{"formula": "the gas-phase reaction C6H5NH2 + cyclo[NHSiH2NHSiH2] → C6H5NHSiH2NHSiH2NH2", "case": "second reactant: a molecular model of a silazane ring of two Si; surface modeled: silicon nitride", "xc": "r²SCAN-D4//ωB97X-D3(BJ)", "remark": "not checked against measurements; a structure keeps a stray imaginary mode", "enthalpy change of the reaction at 298 K [kJ mol⁻¹]": -102.9}
{"formula": "the gas-phase abstraction SiH3CH3 + OH → SiH3CH2 + H2O", "xc": "CCSD(T)//ωB97X-D3(BJ)", "enthalpy change of the reaction at 298 K [kJ mol⁻¹]": -71.2}
{"formula": "gas-phase reaction SbH2Et → SbH + C2H6", "xc": "ωB97M(2)//PBE0-D3(BJ)", "remark": "not checked against measurements", "reaction enthalpy ΔHr at T = 298 K [kJ mol⁻¹]": 66.8}
{"formula": "gas-phase reaction Al(CH3)ClF → AlCl + CH3F", "xc": "optB88-vdW//PBE0-D3(BJ)", "remark": "not checked against measurements", "reaction enthalpy ΔrH at T = 298 K [kJ mol⁻¹]": 325.0}